First-principles data

amorphous SiO2 with 4.1 OH/nm², MoCl5 adsorbed on a full inhibitor layer of phenylphosphonic acid (bound by PhPO3H2 + OH* → PC6H6O3* + H2O; 3.4 per nm²), less one molecule per cell,, supercell area of 1.45 nm²; transition-state theory on optB88-vdW//r²SCAN+rVV10 (remark: not checked against measurements; one patch of a glass that a learned potential made; the slab has a lower form; with estimated vibrations); molecular desorption activation energy from the local Arrhenius slope at 400 °C 1.88 eV; log10 of the molecular desorption rate constant in s⁻¹ at 250 °C -0.5; log10 of the molecular desorption rate constant in s⁻¹ at 400 °C 3.5; log10 of the molecular desorption rate constant in s⁻¹ at 550 °C 6.1
N on O's site in amorphous In-Ga-Zn oxide (In:Ga:Zn = 3:1:1), at an O site originally bonded to Ga at 1.85 Å, Ga at 1.95 Å, In at 2.16 Å; DD-PBE0 (remark: a learned potential made the glass; not checked against measurements, and a related check on crystals missed; a single hole may be bound too weakly; one site in one model); (0/1+) donor level below the conduction band 0.31 eV; (1-/0) acceptor level below the conduction band 0.09 eV; (0/1+) donor level above the valence band 2.47 eV; (1-/0) acceptor level above the valence band 2.70 eV
the reaction TiN* → Ti* + N* on N/Ti-terminated TiN(100); rev-vdW-DF2; length of the breaking Ti-N bond in the transition state 3.34 Å; imaginary frequency of the transition state (magnitude, rigid slab) 68 cm⁻¹; net Bader charge of the adsorbate at the transition state -0.24 e; ZPE difference between transition state and initial state -0.02 eV
gas-phase reaction HfF4(NMe3) → HfF4 + NMe3; a collision-limit estimate on r²SCAN-D4//PBE0-D3(BJ) (remark: not checked against measurements); log₁₀ of the upper-bound high-pressure-limit rate coefficient in s⁻¹ at 200 °C 6.0; log₁₀ of the upper-bound high-pressure-limit rate coefficient in s⁻¹ at 300 °C 8.1; log₁₀ of the upper-bound high-pressure-limit rate coefficient in s⁻¹ at 400 °C 9.6
the Σ51 (117)[1-10] symmetric tilt grain boundary in rock-salt TiC; DFT-r2SCAN; minimum C–C separation 1.39 Å; closest C-Ti approach 1.99 Å; minimum Ti–Ti separation 2.87 Å
T2-B2Mo5Si, at the r2SCAN equilibrium geometry; PBEsol + Boltzmann transport with a constant mean free path (remark: the same calculation in r2SCAN missed its lab check); low-field Hall coefficient R_0 for H ∥ a at T = 295 K -0.555 ×10⁻¹⁰ m³/C; ordinary weak-field Hall coefficient at 295 K with the field along the c axis (negative for electron-like carriers) -0.491 ×10⁻¹⁰ m³/C; orientationally averaged weak-field ordinary Hall coefficient at 295 K -0.533 ×10⁻¹⁰ m³/C
Si(100)-(2×1) with two H per dimer, one on each dimer atom, reaction Si-H* + HfCl4 → Si-Cl* + HfHCl3 at a full inhibitor layer of butylphosphonic acid (bound by BuPO3H2 + H* → PC4H10O3* + H2; 5.1 per nm²), supercell area of 1.18 nm²; optB88-vdW//r²SCAN+rVV10 (remark: not checked against measurements); energy of the separated products relative to the separated reactants 2.42 eV
reaction Ru(C2H5)Cp(CO)2* → Ru(C2H4)Cp(CO)2* + H* on Ru(10-15); optB88-vdW//rev-vdW-DF2 (remark: the same calculation in rev-vdW-DF2 missed its lab check); activation energy from the adsorbed reactant 1.24 eV; E_a,app (from the gas-phase reactant) -2.09 eV